Computed values

With DFT (r2SCAN), we obtain for CaNbF6 (space group P-1, #2) a mean on site force constant (Ca) of 148 N/m, a mean on site force constant (Nb) of 549 N/m and a mean on site force constant (F) of 99 N/m.
Calculations on SrCr2O4 (space group Pmmn, #59) (at 300 K) with r²SCAN+U yield a cubic forces at classical thermal displacements percent of harmonic of 14, a four phonon percent of heat carrying phonons scattering of 3 and a tunnelling percent of conductivity of 2.